DFT results

When the step in which adsorbed CH$_2$C(O)CHC(CH)O and adsorbed O react to give adsorbed CH$_2$C(O)CHC(C)O and adsorbed OH on Ru(0001) is calculated with rev-vdW-DF2, the d$_{TS}$(C-H), breaking bond is 1.47 Å, the r(H···O) of the newly forming bond in the transition structure is 1.27 Å, the ν$_{imag}$ of the transition state (magnitude, slab frozen) is 1635 1/cm, the net Bader charge on the adsorbate in the activated complex is -2.00 e and the ΔE$_{ZPE}$‡ for the forward reaction is -0.14 eV.
When HCN(ads) → CN(ads) + H(ads) on the Rh(111) surface is calculated with rev-vdW-DF2, the d$_{TS}$(C-H), breaking bond is 1.44 Å, the ν$_{imag}$ of the transition state (magnitude, slab frozen) is 734 1/cm, the net Bader charge on the adsorbate in the activated complex is -0.49 e and the ΔE$_{ZPE}$‡ for the forward reaction is -0.15 eV.